Sc4Ni2RhZn (space group R-3m) by r2SCAN → bulk modulus 112 GPa
Al4 Cu1 Ir1 Sr2 (space group Amm2, orthorhombic) by r2SCAN → shear modulus 39.7 GPa, Young's modulus 97.2 GPa, Poisson ratio 0.23, density 5.13 g/cm³, hydrostatic bulk modulus 56.9 GPa, universal anisotropy index 0.66
C14H16F2N2O3 (space group P-1, triclinic) by r2SCAN+rVV10 → formation energy -0.33 eV per atom
Ni2 O8 Pa1 Te1 (space group Cmmm, orthorhombic) by r2SCAN+U → magnetisation 0.25 T, spin polarisation at Fermi level 64 %
C10H18CaCl2F2N2O4 (space group P21, monoclinic) by r2SCAN+rVV10 shifted to the HSE06 gap → refractive index at long wavelengths 1.56, electronic permittivity 2.44, refractive index at 589 nm 1.58, birefringence at long wavelengths 0.050, birefringence at 589 nm 0.054, Abbe number 51
Ga2 Ge2 Mg1 (space group P-3m1, trigonal) by r2SCAN → mean Bader basin volume (Mg) 7.3 Å³, mean Bader basin volume (Ga) 17.9 Å³, mean Bader basin volume (Ge) 28.5 Å³
C8H20N6S2 (space group Cc, monoclinic) by r2SCAN+rVV10 → energy above hull 122 meV/atom, cohesive energy 4.15 eV/atom, density 1.36 g/cm³
Ga2 Ge1 Rh5 (space group Pbam, orthorhombic) by r2SCAN → interband ε2 (3 eV) 13, interband ε2 (5 eV) 7.6
NaDyS2 (space group R-3m) by r2SCAN (remark: 4f levels left out) → gap slope with pressure -45.5 meV/GPa, calculated gap slope with log volume 2.21 eV, calculated least direct gap slope with log volume 1.50 eV, hydrostatic bulk modulus 48.7 GPa
FeNi12Cu3 (space group P4/mmm) by r2SCAN → site moments (Fe) 3.13 μB
Ni2 Sc2 Sn1 (space group P4/mbm, tetragonal) by r2SCAN → mean Bader charge (Sc) 1.52 e, mean Bader charge (Ni) -1.15 e, mean Bader charge (Sn) -0.73 e
NiWO4 (nickel tungsten oxide) (space group P21/c, monoclinic) by r2SCAN+U shifted to the HSE06 gap → calculated onset above band gap 0.63 eV, onset of direct absorption at 10 per μm 3.35 eV, direct absorption at 589 nm 0.21 per μm, efficiency of an ideal solar cell 0.5 μm thick by direct absorption 12.2 %